compound	system	theory	remark	adsorption energy of the intact molecule, negative when bound [eV]
(110)-oriented W with a (2×1) superstructure of O in threefold hollows (one O per two surface W atoms)	tricarbonyl(trimethylenemethane)ruthenium adsorbed on a full inhibitor layer of aniline (bound by aniline → C6H6N* + ½ H2; 3.5 per nm²), supercell area of 1.70 nm²	rev-vdW-DF2//r2SCAN+rVV10	not checked against measurements	-0.37
TiN(111) covered by a full O layer sitting where the next N layer would be, one-third H-terminated, with the O-WF5* formed by O-H* + WF6 → O-WF5* + HF	H2 adsorbed, supercell area of 0.93 nm²	RPBE//r2SCAN+rVV10	not checked against measurements	0.00